First-principles data

Sc3BiSeS5 (space group P21/m) by r2SCANh (remark: doubtful: it includes the strain energy of another functional's geometry) => alloy formation enthalpy from the P21/m parent compounds Sc3BiS6 and Sc3BiSe6 0.297 meV per atom
Sc3BiSe4S2 (space group P21/m) by hybrid DFT (HSE06) (remark: doubtful: it includes the strain energy of another functional's geometry) => alloy formation enthalpy from the P21/m parent compounds Sc3BiS6 and Sc3BiSe6 9.269 meV per atom